Simulation summary

Sr5PbSe6 [C2/m] by r²SCAN+rVV10 → energy offset between the first and second valence bands 0.02 eV
Rb2PbF6 [P-3m1] by r²SCAN → shear modulus G 14.3 GPa, E-modulus 36.6 GPa, Poisson's ratio ν 0.28, density ρ 5.20 g/cm³, K 27.4 GPa, Ranganathan–Ostoja-Starzewski anisotropy index 0.12
HfZr2Zn [P4/mmm] by r²SCAN → Hf 5d orbital occupancy per atom 3.0, mean energy of the filled hafnium 5d states measured from the Fermi level -1.47 eV, Zr 4d orbital occupancy per atom 3.3, mean energy of the filled zirconium 4d states measured from the Fermi level -1.54 eV, Zn 3d orbital occupancy per atom 9.9, mean energy of the filled zinc 3d states measured from the Fermi level -7.30 eV
Li2CaThS4 [P2/m] by r²SCAN shifted to the HSE06 gap → 589 nm refractive index along an indicatrix axis inclined at 43° to a 2.33, real part of the refractive index for E ∥ b at 589 nm 2.42, n (λ = 589 nm, E at 24° to c) 2.43